First-principles data

low-density amorphous InGaZnO4 (5.53 g/cm³), Ga atom (neighbours O at 1.83, 1.83 and 1.86 Å; H at 1.67 Å; nearest metal In at 3.03 Å; 1.67 Å from the defect) at an O vacancy holding two H (charge +2; as one H on metal and a hydroxyl; the missing O was bonded to 2 In, 1 Ga and 1 Zn; nearest metals Ga at 1.7 Å, Zn at 2.0 Å, In at 2.6 Å, In at 2.9 Å and Ga at 3.1 Å) | r2SCAN (remark: not checked against measurements; a learned potential made the glass; without the cell's charged background, about 0.2 eV higher per unit of positive charge; with the core hole its sign may differ) | initial-state Ga 1s core-level binding energy shift relative to the Ga average in the defect-free film: 0.73 eV | initial-state Ga 1s core-level binding energy shift relative to the same atom in the defect-free structure: 0.46 eV